Computed values

formula; symmetry; system; theory; density of states within about 0.4 eV of the Fermi level [states/eV per atom]
IrNiAs; P4/nmm, #129; neutral As-on-Ir antisite defect, supercell of 24 atoms; r2SCAN; 0.335